gas-phase dissociative ionization e⁻ + InMe2(dmae) → InMe(dmae)⁺ + CH3 + 2 e⁻, dmae: 2-dimethylaminoethoxo / r²SCAN-D4//ωB97X-D3(BJ) (remark: not checked against measurements) / thermochemical threshold energy at 0 K 8.01 eV
electron-impact ion-pair formation from gas-phase SiH(SiH3)2 giving Si(SiH3)2⁺ and H⁻ / ωB97M-V//ωB97X-D3(BJ) (remark: not checked against measurements) / thermochemical threshold energy at 0 K 10.04 eV
gas-phase ion-pair formation e⁻ + GeCl2(SMe2) → GeCl2⁻ + Me2S⁺ + e⁻ / B2GP-PLYP-D3(BJ)//ωB97X-D3(BJ) (remark: not checked against measurements) / thermochemical threshold energy at 0 K 7.97 eV
reaction RuH3(g) + e⁻ → RuH2(g) + H⁻(g) / ωB97M-V//ωB97X-D3(BJ) (remark: not checked against measurements) / thermochemical threshold energy at 0 K 1.74 eV
the gas-phase dissociative ionization e⁻ + InF3(C2H4) → InF3 + C2H4⁺ + 2 e⁻ / ωB97M-V//ωB97X-D3(BJ) (remark: not checked against measurements) / thermochemical threshold energy at 0 K 11.01 eV
CF2Br⁺ + H + 2e⁻ channel in electron ionization of gaseous CHF2Br / r²SCAN-D4//ωB97X-D3(BJ) / thermochemical threshold energy at 0 K 12.45 eV
gas-phase dissociative ionization e⁻ + BHMe → BH + CH3⁺ + 2 e⁻ / r²SCAN-D4//ωB97X-D3(BJ) (remark: not checked against measurements) / thermochemical threshold energy at 0 K 14.06 eV
gas-phase dissociative ionization e⁻ + Ta(O)H(OiPr)2 → TaO(OiPr)2 + H⁺ + 2 e⁻ / B2GP-PLYP-D3(BJ)//ωB97X-D3(BJ) (remark: not checked against measurements) / thermochemical threshold energy at 0 K 17.03 eV
the gas-phase dissociative electron attachment e⁻ + NiOF → NiO⁻ + F / B2GP-PLYP-D3(BJ)//ωB97X-D3(BJ) (remark: not checked against measurements; a ground state's spin is unsure) / thermochemical threshold energy at 0 K 3.62 eV
gas-phase dissociative ionization e⁻ + GeCl2(OMe) → GeCl(OMe)⁺ + Cl + 2 e⁻ / PBE0-D3(BJ)//ωB97X-D3(BJ) (remark: not checked against measurements) / thermochemical threshold energy at 0 K 11.48 eV
electron-impact ion-pair formation from gas-phase SeI3 giving SeI2⁺ and I⁻ / B2GP-PLYP-D3(BJ)//ωB97X-D3(BJ) (remark: not checked against measurements) / thermochemical threshold energy at 0 K 5.90 eV
the gas-phase dissociative electron attachment e⁻ + n-C6H14 → CH3CH2CHCH2CH2CH3⁻ + H, parent molecule: hexane / PBE0-D3(BJ)//ωB97X-D3(BJ) (remark: not checked against measurements) / thermochemical threshold energy at 0 K 4.15 eV